DFT-HSE06 predicts that Ca5O(PO4)3 [P6_3/m] has a computed E_g of 3.3 eV.